| Compound | Symmetry | System | Theory | Remark | Result |
|---|---|---|---|---|---|
| alpha-quartz silicon(IV) oxide | - | defect pair of a B atom occupying a Si lattice site and an interstitial Cu atom, charge +1, C1 symmetry, local vibrational mode: the 3rd highest of 3, in a phonon gap | RPBE at r2SCAN's lattice | its lab check passed, but had no case like this | harmonic frequency 903 cm⁻¹ |
| hydrogen-terminated silicon (100)-(2×1) with one hydrogen atom at each end of every dimer | - | band of the umbrella of CH3 bonded to O (mixed with the antisymmetric deformation of CH3 bonded to O; 3 modes per cell) at the reacting site after the step Si-H* + Si(nPr)(OMe)3 → Si-Si(nPr)(OMe)2* + MeOH, 1.2 nm² cell | r2SCAN+rVV10 | the product may have lower forms | intensity-weighted mean harmonic frequency 1462 cm⁻¹ |
| monoclinic hafnium(IV) oxide | P2₁/c, no. 14 | defect pair of a Si atom occupying a Hf lattice site and a Sn atom occupying a Hf lattice site, charge +1, C1 symmetry, local vibrational mode: the 2nd highest of 3 | PBEsol at r2SCAN's lattice | its lab check passed, but had no case like this | harmonic frequency 850 cm⁻¹ |
| (0001) face of beta-Si₃N₄ carrying 6.0 NH₂ sites and 6.0 NH sites per nm² | - | band of the Si-N stretch of NH2 bonded to Si (mixed with the motion of the slab's own bonds; rock of NH2 bonded to Si; one mode per cell) at the reacting site after the step N-MoF5* + N2H4 → N-MoF4(NHNH2)* + HF (earlier: MoF6 binds at N-H and loses F as HF; one surface proton had also moved), 1.5 nm² cell | GGA-PBEsol | such values missed their lab check in r2SCAN+rVV10; the product may have lower forms | harmonic vibrational frequency 885 cm⁻¹ |